r2SCAN run on HfTiO4 [I-4m2] finished: a = 3.887 Å, c = 10.04 Å, calculated density = 6.354 g cm⁻³, mean distance to the closest neighbouring atom = 1.983 Å, mean bond length at the Ti site for 6-fold coordination = 1.978 Å [measured: HfTiO4 (Pbcn): density = 7.21 g/cm³]
LDA run on Li5In4 [P-3m1] finished: D(E) averaged from about 0.2 eV below to about 0.2 eV above EF = 0.166 states/eV per atom
PBE run on (001) HfGa2-type TiAl2 surface, film 17.9 angstroms in thickness finished: surface energy per unit area = 1.58 J/m²
PBE run on Nb6AlIn [Pm-3] finished: D(E) averaged from about 0.4 eV below to about 0.4 eV above EF = 1.289 states/eV per atom
PBEsol run on La2AgCuSi2 [P-6m2], (11-20) surface, 8.5 Å film finished: D(E) averaged from about 0.2 eV below to about 0.2 eV above EF = 0.624 states/eV per atom
SevenNet-0 (machine-learned potential) run on Mg2SiGeO6 [R3] finished: ΔEf = -2.44 eV per atom
r2SCAN run on (11-20) wurtzite indium monophosphide surface, film 8.4 angstroms in thickness finished: VBM depth below vacuum = 5.61 eV [measured: InP (F-43m): ionisation energy = 5.7 eV (photoemission threshold)]
PBE run on NbWCN [Pmma], Mo_W, 12.5% Mo-doped finished: D(E) averaged from about 0.4 eV below to about 0.4 eV above EF = 0.261 states/eV per atom